Computed values

At the LAK on r²SCAN geometries level, an O atom (bonded to 3 In and 1 Zn; 3.62 Å from the defect) at an O vacancy (charge +2; the missing O was bonded to 3 In and 1 Ga; nearest metals In at 2.0 Å, In at 2.4 Å, In at 2.7 Å, Ga at 2.9 Å and In at 3.2 Å) in non-crystalline In–Ga–Zn oxide with [In]:[Ga]:[Zn] = 4:2:3 (remark: such values missed their lab check; a learned potential made the glass) shows a ¹⁷O quadrupole coupling C_Q (eQV_zz/h) of -1.75 MHz.

According to HISS, interstitial oxygen in amorphous Ga2O3 (site that forms a peroxide in charge state 0, with O–Ga bond lengths of 1.97 and 1.98 Å for one O and 1.94 and 1.95 Å for the other, E_F at the CBM, referenced to ½O2) (remark: a learned potential made the glass; not checked against measurements, and a related check on crystals missed; one site in one model) has an E_f (q = 0) of 0.87 eV and an E_f (q = -2) of -3.00 eV.

At the r²SCAN-D4//ωB97X-D3(BJ) level, the gas-phase silylation Ir(EtCp)(cod) + SiH4 → Ir(SiH3)(cod) + EtCpH (EtCpH: 1-ethylcyclopentadiene, cod: 1,5-cyclooctadiene) (remark: not checked against measurements) shows a H(products) − H(reactants) at 298 K of 188.1 kJ mol⁻¹.

According to DD-r²SCAN, a Ga-site vacancy next to W on the In site in monoclinic InGaZnO4 (P2/m, no. 10) (cation-ordered supercell, global-minimum configuration found per charge state) (remark: the supercell may bias an open shell's anisotropy; not checked against measurements) has a biaxial strain coefficient of the formation energy ((001) plane, tensile strain positive) in charge state +2, Fermi energy at the valence-band maximum of 113 meV/% and a linear coefficient of E_f(ε) for uniaxial stress in the [100] direction, ε > 0 in tension, charge state +2, ε_F at the VBM of 30 meV/%.

At the transition-state theory on r²SCAN+rVV10 level, the reaction N-H* + Mo(PhEt)2 → N-Mo(PhEt)(PhEt·H)* (Mo(PhEt)2 = bis(ethylbenzene)molybdenum) on NH2/NH-terminated amorphous Si3N4 (4.3 NH2/nm², 4.3 NH/nm²) (A = 1.16 nm², P = 10 Pa) (remark: this method missed its lab check on sticking probabilities; a lower path may exist; a structure isn't fully relaxed; crowded by its periodic images; its edge-sharing tetrahedra may be unusually reactive; one patch of a glass that a learned potential made; the product can fall back, so it assumes a further step that takes 1 s; the slab has a lower form; with estimated vibrations) shows a log10 of the site-normalized net reaction rate in s⁻¹ at 150 °C, with competing channels neglected of -19.4, a log10 of the site-normalized net reaction rate in s⁻¹ at 250 °C, with competing channels neglected of -18.7, a log10 of the site-normalized net reaction rate in s⁻¹ at 350 °C, with competing channels neglected of -18.3 and a log10 of the site-normalized net reaction rate in s⁻¹ at 450 °C, with competing channels neglected of -18.0.

According to HSE, an In dangling bond (back-bonded to two P and one O) near the Al2O3/In-terminated InP(001) interface (0.4 Å into the InP from interface 1, its upper cation-terminated (001) face against Al2O3) (remark: one site in one model; one charge is only metastable; this method failed its lab check on Si and SiC) has a thermodynamic charge transition level ε(0/-1) referenced to the InP valence band maximum of 1.44 eV.

According to transition-state theory on rev-vdW-DF2//r²SCAN+rVV10, (cyclopentadienyl)tris(dimethylamido)hafnium adsorbed on a full inhibitor layer of benzotriazole (bound by benzotriazole → C6H4N3* + ½ H2; 4.7 per nm²), less one molecule per cell, on bare Cu(111) slab (simulation cell cross-section 1.48 nm²) (remark: not checked against measurements; with estimated vibrations) has a log10 of the molecular desorption rate constant in s⁻¹ at 150 °C of 12.4.

At the B2GP-PLYP-D3(BJ)//ωB97X-D3(BJ) level, the gas-phase ion-pair formation e⁻ + SiBr(OMe)3 → SiBr(OMe)2⁻ + OCH3⁺ (rearranged) + e⁻ (remark: not checked against measurements) shows a thermodynamic energy threshold E_thr at 0 K of 10.23 eV.

At the r²SCAN-D4/SMD//B3LYP-D4 level, the aqueous-phase reaction of Al(OH)2(NHAl(OH)2(H2O))(H2O) with NH2OH to give Al(OH)2(ONH2)(H2O) and Al(OH)2(NH2)(H2O) (in pure water, 1 M undissociated molecules, continuum solvation only) (remark: checked against only a few measurements) shows a Δ_rG(25 °C) of -58.4 kJ mol⁻¹.

At the scalar-relativistic PBE0 level, an isolated pair of neutral As and Ag atoms (lowest electronic state found, relative to the separate atoms) (remark: not checked against measurements) shows an E_int at R = 0.3 Å of 9527.1 eV, an E_int at R = 0.4 Å of 4487.4 eV, an E_int at R = 0.45 Å of 3208.6 eV, an E_int at R = 0.5 Å of 2280.0 eV, an E_int at R = 0.6 Å of 1233.9 eV and an E_int at R = 0.7 Å of 727.4 eV.

According to r²SCAN+rVV10, the reaction Si-N + HF → Si-F + H-N of one molecule with one Si-N bond in amorphous hydrogenated silicon nitride (SiN:H) with 20 atomic percent hydrogen (simulation cell Si44N62H26) (transition state for attack at the Si of one SiN4 unit, on a typical 1.76 Å bond whose leaving N is shared by 3 Si at 120° and 122° to it) (remark: the glass is a bond-switching model; the highest of 2 saddles; the attacked bond doesn't fully break; a higher saddle may lie on the way) has a Bader charge on the attacked Si atom of 3.07 e, a net Bader charge on the departing N of -2.06 e, a partial charge (Bader) on the molecule's F of -0.84 e and a Bader charge on the transferred H atom of 0.52 e.

At the scalar-relativistic Hartree-Fock level, a single gas-phase pair of neutral Cd and Re atoms (lowest-energy state found, with respect to the isolated atoms) (remark: not checked against measurements) shows an E_int at R = 0.9 Å of 435.4 eV and an E_int at R = 1 Å of 271.6 eV.